Calculated properties

crystal & symmetry & case & method & result \\
\hline
InAsTe3 & Cmc21 & - & r2SCAN+rVV10 & barrier to sliding 2.37 meV/Å² \\
FeB-type zirconium monogermanide & - & (2 1 1) facet & r2SCAN+rVV10 & work function 3.84 eV \\